Computed values

formula, system, functional, remark, result
gaseous FeBr2(CO)2, name: dibromodicarbonyliron, B2GP-PLYP-D3(BJ)//ωB97X-D3(BJ), not checked against measurements, ionization energy without geometry relaxation 8.99 eV
gaseous SnH2(NHMe2), name: (dimethylamine)dihydridotin, ωB97M-V//ωB97X-D3(BJ), not checked against measurements, ionization energy without geometry relaxation 7.59 eV; adiabatic ionization energy 7.08 eV; adiabatic EA (anion relaxes to weakly associated fragments) 0.42 eV; VDE of the anion (dissociated into weakly bound fragments) 1.40 eV